W(110)-supported Zn4 cluster, lowest-energy 3D or upright configuration; r2SCAN+rVV10; shortest Zn-Zn distance in the cluster: 2.46 Å; d_min(W_surf): 2.62 Å; net atomic charge summed over the cluster, Bader method: -0.23 e; ms of the cluster (Hirshfeld, net): 0.0 μ_B; adhesion energy from a single-point free-cluster reference at the supported geometry (positive if bound): 6.18 eV
cluster of 2 Zn atoms on Si(111) terminated by a single H on each top Si atom, most stable horizontal arrangement; r2SCAN+rVV10; shortest Zn-Zn distance in the cluster: 2.85 Å; d_min(H_surf): 2.72 Å; net atomic charge summed over the cluster, Bader method: 0.07 e; ms of the cluster (Hirshfeld, net): 0.0 μ_B; adhesion energy from a single-point free-cluster reference at the supported geometry (positive if bound): 0.28 eV